First-principles data

Crystal & Functional & Remark & Thermochemical threshold at 0 K [eV] \\
\hline
gas-phase dissociative electron attachment e⁻ + MgH(OMe) → Mg(OMe) + H⁻ & CCSD(T)//ωB97X-D3(BJ) & not checked against measurements & 2.25 \\